Computed values

monoclinic Na5Cl3Br2 [C2/m], (100) surface plane, 9.1 Å film by DFT (PBEsol) => mean NN distance 2.758 Å, slab thickness between the outermost nuclei 8.459 Å, shortest interatomic distance 2.670 Å